Formula; Space group; Functional; Mean energy of a set of vacancies [eV]
Ho2Au3Al4Si2; Cmmm; r2SCAN; 1.76
Nb5Ge4; Pnma; r2SCAN; 0.63